Calculated properties

- magnesium cobalt manganese fluoride MgCoMnF₆ (space group P-31c, #163): r²SCAN+U mean Bader basin volume (Mg) 4.4 Å³, mean Bader basin volume (Co) 9.2 Å³, mean Bader basin volume (Mn) 10.2 Å³, mean Bader basin volume (F) 13.7 Å³
- silver mercury neptunium oxide Ag₂HgNpO₆ (space group P-1, #2): HSE06 computed band gap 0.78 eV
- SrLa₅Au₆ intermetallic (space group Cmmm, #65): r²SCAN field gradient Vzz (Sr) -0.70 ×10²¹ V/m², field gradient's asymmetry (Sr) 0.37, quadrupole coupling size (Sr) 5.14 MHz, highest NQR line (Sr) 0.847 MHz
- YAg₅Ga₇ intermetallic (space group Imm2, #44): r²SCAN interband ε2 (3 eV) 14, interband ε2 (5 eV) 4.4
- NH₄Sn(HPO₄)F (space group Pnma, #62): r²SCAN+rVV10 electrons per atom (filled shells, N 2p) 4.2, band centre from the valence band top (filled shells, N 2p) -7.91 eV, electrons per atom (filled shells, H 1s) 0.4, band centre from the valence band top (filled shells, H 1s) -7.98 eV, electrons per atom (filled shells, Sn 5s) 1.6, band centre from the valence band top (filled shells, Sn 5s) -3.48 eV
- Rb₂Zn₃(P₂O₇)₂ (space group P2₁, #4): r²SCAN hole mass (at 5° from [10−1]) 33 m_e, hole mass (along b) 36 m_e
- CsTbP4O12 (space group P21): r²SCAN electron density of states mass 0.55 m_e, effective density of conduction states at 300 K 1e+19 per cm³, distance to the next conduction band 0.92 eV, hole mass 13 m_e, hole density of states mass 18 m_e, effective density of valence states at 300 K 2e+21 per cm³
- ZrP2O6F2 (space group P-3m1): r²SCAN+rVV10 energy above hull 0.0 meV/atom, cohesive energy 5.89 eV/atom, density 3.24 g/cm³